Calculated properties

BaNCSCl (space group P2₁/m), (010) facet, thickness t = 4.6 Å; r²SCAN; calculated smallest direct gap 4.608 eV
Ga₂Al₂NP₃ (space group C2), Ge_N, site fraction 1/4; PBE; lattice constant a 11.93 Å; lattice constant b 5.302 Å; lattice constant c 5.307 Å; mean distance from the doped site to its 4 nearest neighbours 2.406 Å; change in volume per atom 4.842 %
AuAg9InSn (space group P4mm); r²SCAN; density of states within about 0.4 eV of the Fermi level 0.279 states/eV per atom
Y₄Al₂SnPbSi₄ (space group P1̄); MACE-MPA-0 (machine-learned potential); volume 21.7 Å³/atom
TiWCu (space group P3m1), Cu_W[0], supercell of 27 atoms; RPBE; density of states within about 0.4 eV of the Fermi level 1.114 states/eV per atom
WMo (space group Cmmm), (010) facet, thickness t = 9.0 Å; PBE+rVV10L (remark: doubtful); density of states within about 0.2 eV of the Fermi level 0.951 states/eV per atom
Al₃Co (space group Pm3̄m); PBE; density of states within about 0.4 eV of the Fermi level 0.378 states/eV per atom
Sc3GaO6 (space group R-3); PBEsol; volume 11.6 Å³/atom